First-principles data

At the r2SCAN ΔSCF level, Au on Ga's site in CuAu-I ordered InGaAs2 (P-4m2) (In and Ga in alternate (001) planes (the real alloy is mostly random), charge 0, atom: As with 1 Ga at 2.43 Å, 1 Au at 2.52 Å and 2 In at 2.64 Å, 2.5 Å from the defect) (remark: such values missed their lab check; one k-point can split like atoms by about 0.3 eV) shows an initial-state contribution to the As 3d core-level shift relative to the perfect crystal of 0.18 eV.